Computed values

crystal	system	theory	remark	first moment of the lowest Y d conduction-band level above the VBM [eV]	minimum energy of the lowest Y d level in the CB, measured from the valence band maximum [eV]	top of the lowest yttrium d level in the conduction band relative to the valence band maximum [eV]	occupancy of the lowest Y d level in the conduction band [%]	Y weight of the lowest Y d level in the conduction band [%]
hexagonal AlN (P63mc) with Y substituting for 2.78% of the Al atoms (1.3×10²¹ cm⁻³)	periodic charge-neutral doping, pristine r2SCAN lattice constants, SOC not included	HSE06 on r²SCAN geometries	not checked against measurements	6.47	6.14	6.63	0.0	43